| Compound | Symmetry | Theory | Remark | Electron effective mass [m_0] |
|---|---|---|---|---|
| GaPdHfLi | F-43m | r2SCAN | - | 1.08 |
| AuK5I2Br2 | Cm | PBEsol | - | 0.89 |
| Pb2SiS4 | Ama2 | PBEsol | - | 0.82 |
| ordered HfSn0.5Si0.5O4 | I-4m2 | PBEsol | - | 0.54 |
| GaCsSe2 | C2 | PBEsol | - | 0.30 |
| Cu2MgGeSeTe3 | Cm | mBJ | - | 0.38 |
| SnPb2BaTe4 | P4/mmm | HSE06 | - | 0.15 |
| ordered HgSn0.5Si0.5P2 | I-4 | r2SCAN | - | 0.07 |
| ordered Sc0.75In0.125Al0.125N | R3m | PBEsol | doubtful: the gap is so narrow that the bands may be inverted | 0.36 |
| AlSnNaF6 | P1 | AM05 | - | 0.79 |
| Al4CdAs4Te | R3m | AM05 | doubtful | 0.10 |
| AlNaS2 | P-3m1 | WC+SOC | - | 0.46 |
| ScNbO4 | Pnc2 | r²SCAN+D3(BJ)-ATM | - | 2.53 |
| Cd4ZnBeSe6 | Cm | HSE06 | - | 0.14 |
| Au2BaSiSe2Te2 | C2 | HSE12s | - | 0.43 |
| InGa3AlN5 | R3m | r2SCAN | - | 0.17 |